Computed values

| Compound | Case | Functional | Remark | Result |
|---|---|---|---|---|
| atomic H on CH$_3$C-precovered Ir(111) (5.0 CH$_3$C/nm²) | surface cell area 1.61 nm² | rev-vdW-DF2 | - | q$_{Bader}$(ads) -0.10 e; change in work function due to adsorption 0.01 eV; highest adsorbate normal-mode frequency (harmonic approximation) 2087 1/cm |
| CH$_3$CCH$_3$ adsorbed on Al/Cu-terminated η2-CuAl(001) (axes b < c < a) | - | rev-vdW-DF2 | - | q$_{Bader}$(ads) -1.27 e; ΔΦ (after minus before adsorption) at one adsorbate per 1.23 nm² 0.07 eV; highest adsorbate normal-mode frequency (harmonic approximation) 2921 1/cm |
| atomic H adsorbed on Al-terminated θ-CuAl2(001) precovered with 2.2 dmap per nm² | 1.83 nm² cell, dmap: 1-dimethylamino-2-propoxide | rev-vdW-DF2 | the surface itself rearranges | q$_{Bader}$(ads) -0.73 e; change in work function due to adsorption 0.06 eV; highest adsorbate normal-mode frequency (harmonic approximation) 1583 1/cm |
| acetic acid adsorbed on α-cristobalite SiO2(101) with 4.9 Si-H per nm² | not dissociated, surface concentration 0.61E14 cm-2 | r2SCAN+rVV10 | at best metastable, as a reacted form is lower in r2SCAN+rVV10 | total Bader charge summed over the adsorbate atoms, net of nuclear charge -0.01 e; VL shift upon adsorption -0.07 eV |
| Ni(Me-amd)2 adsorbed on Al/Ni-terminated NiAl(110) precovered with 5.5 C2H5 per nm² | 1.64 nm² cell, Me-amd: N,N'-dimethylacetamidinate | rev-vdW-DF2 | the layer rearranges into a lower form than its reference | q$_{Bader}$(ads) 0.19 e; change in work function due to adsorption -0.21 eV; highest adsorbate normal-mode frequency (harmonic approximation) 3049 1/cm |
| HCOOH adsorbed on Mo(110) precovered with 1.7 C6H6 per nm² | 1.75 nm² cell | rev-vdW-DF2 | - | q$_{Bader}$(ads) -1.05 e; change in work function due to adsorption -0.12 eV; highest adsorbate normal-mode frequency (harmonic approximation) 3473 1/cm |
| COOH on Ru(0001) with 9.8 preadsorbed O atoms per nm² | surface cell area 1.02 nm² | rev-vdW-DF2 | - | q$_{Bader}$(ads) -0.28 e; change in work function due to adsorption -0.61 eV; highest adsorbate normal-mode frequency (harmonic approximation) 3507 1/cm |
| Zr(NMe2)4 adsorbed on hydroxylated bixbyite In2O3(111), with 3.4 bridging OH per nm² | coverage 0.56 per nm², intact | r2SCAN+rVV10 | at best metastable, as a reacted form is lower in r2SCAN+rVV10; a bond of the surface opens | total Bader charge summed over the adsorbate atoms, net of nuclear charge 0.18 e; VL shift upon adsorption 0.17 eV |
| ZrCl4 adsorbed on bare zinc-blende ZnS(110) | coverage 0.82 per nm², intact | r2SCAN+rVV10 | - | total Bader charge summed over the adsorbate atoms, net of nuclear charge -0.03 e; VL shift upon adsorption 0.45 eV |
| Mo(CO)6 adsorbed on fluorinated rutile TiO2(110), with 5.2 terminal F and 5.2 bridging F per nm² | coverage 0.87 per nm², intact | r2SCAN+rVV10 | the gap nearly closes, so it's sensitive to the cell and method; the surface is metastable, as it has a lower form | total Bader charge summed over the adsorbate atoms, net of nuclear charge 0.10 e; VL shift upon adsorption -0.35 eV |
| SiH$_3$SiH$_2$SiH$_2$ adsorbate on a tetragonal WSi$_2$(112) slab with Si termination and a pre-existing W adlayer of 18.5 atoms nm⁻² | surface cell area 1.24 nm² | rev-vdW-DF2 | an adsorbate has partly split; an adsorbed state may be short-lived; the layer is metastable | q$_{Bader}$(ads) -1.04 e; change in work function due to adsorption 0.18 eV; highest adsorbate normal-mode frequency (harmonic approximation) 2125 1/cm |
| N$_2$H$_4$ on hydroxylated β-Ga$_2$O$_3$(010) with 5.8 μ1-OH and 5.8 bridging OH per nm² | not dissociated, surface concentration 0.73E14 cm-2 | r2SCAN+rVV10 | - | total Bader charge summed over the adsorbate atoms, net of nuclear charge 0.12 e; VL shift upon adsorption -0.25 eV |